DFT results

Crystal	Symmetry	Case	Theory	Bulk elastic modulus [GPa]	lab value
Cu3Au-type Ni<sub>3</sub>Mn	-	-	MACE-MPA-0 (machine-learned potential)	191	-
Ga4P2AsSb	P-42m	-	DFT-PBE	63	-
Ti<sub>3</sub>CN<sub>2</sub>	Cmcm, No. 63	-	GFN1-xTB (tight binding)	247	-
ordered WSe<sub>1.25</sub>Te<sub>0.75</sub>	P3m1, No. 156	-	SevenNet-0+D3(BJ) (machine-learned potential)	55	-
sodium bismuthide (Na<sub>3</sub>Bi)	Fm-3m, No. 225	-	DFT-PBEsol	20	-
titanium nitride (TiN)	Fm-3m, No. 225	on the lattice of ZrN	DFT-r2SCAN	87	unstrained TiN (cubic, Fm-3m): bulk modulus = 325 GPa
Ti<sub>3</sub>W<sub>3</sub>Al<sub>2</sub>C<sub>4</sub>	P-3m1, No. 164	-	PET-MAD-S 1.6 (machine-learned potential)	187	-
Li<sub>2</sub>InMg	Fm-3m, No. 225	at 2 GPa	DFT-PBEsol	42	-
lithium thiogallate (LiGaS<sub>2</sub>)	P3m1, No. 156	-	DFT-PBE	38	-
ordered In<sub>0.5</sub>Ga<sub>0.5</sub>As	P3m1, No. 156	-	DFT-PBEsol	60	-
Sr<sub>2</sub>ZrHfO<sub>6</sub>	Pmm2, No. 25	-	SevenNet-0+D3(BJ) (machine-learned potential)	156	-
RuGa<sub>2</sub>	Fddd, No. 70	on the lattice of RuAl2	DFT-r2SCAN	196	-
CuNi<sub>7</sub>	Fm-3m, No. 225	-	DFT-PBEsol	221	-
ordered Si<sub>0.5</sub>Ge<sub>0.5</sub>O<sub>2</sub>	Cmmm, No. 65	-	rigid-ion Morse (force field)	295	-
MnAg	Pm-3m, No. 221	on the lattice of CdAg	SevenNet-0 (machine-learned potential)	30	-
Zr2TiSiO8	Cmmm	-	rigid-ion Morse (force field)	266	-